Calculated properties

We ran PET-MAD-S 1.6 (machine-learned potential) on zirconium(IV) silicate in F-43m, #216 and found that its lowest optical-branch frequency at the BZ center (negative for an imaginary mode) is -31.10 cm-1.

We ran CHGNet 0.3.0 (machine-learned potential) on Cd3PSb in P3m1, #156 (at 2 GPa) and found that its average volume per atom is 25.3 Å³/atom.

When the calcium tin fluoride CaSnF6 in R-3, #148 is calculated with r²SCAN (remark: doubtful), the orientationally averaged effective hole mass (harmonic average) is 6.519 mₑ.

When MgAu2SiS4 in Pmn21, #31 is calculated with LDA, the electron effective mass is 0.47 mₑ.

We ran HSEsol on the vanadium niobium oxide VNbO4 in Cmmm, #65 (+3% biaxial strain in the (001) plane) and found that its magnetization M is 0.33 Bohr magnetons per atom.

We ran PET-MAD-S 1.6 (machine-learned potential) on Hf2PtNiGe2 in P-4m2 (+2% biaxial strain in the (001) plane) and found that its strain energy is 8.832 meV per atom and its mean in-plane stress σ∥ (positive = tensile) is 3.915 GPa.

We ran PBE on the gallium scandium oxide Ga3ScO6 in Cm, #8 (-1.2% biaxial strain in the (001) plane) and found that its strain energy is 2.818 meV per atom and its mean in-plane stress σ∥ (positive = tensile) is -3.359 GPa.

We ran HSE06@PBE on ordered NaTa0.5Nb0.5O3 in C2, #5 and found that its calculated lowest direct bandgap is 5.953 eV.